DFT results

Calculations on BSe (space group P-3m1) with optPBE-vdW yield a formation energy from the elements of -0.16 eV/atom.

Calculations on BaMnSn (space group P4/nmm, #129) with rVV10 yield a formation energy from the elements of -0.23 eV/atom.

Calculations on In3Ga2As4Bi (space group R3m, #160) with DFT-PBEsol yield a formation energy from the elements of -0.12 eV/atom.

Calculations on ordered PtSe0.5S0.5 (space group Fmmm, #69) with DFT (LDA) (remark: doubtful: it includes the strain energy of another functional's geometry) yield a formation energy from the elements of -0.35 eV/atom.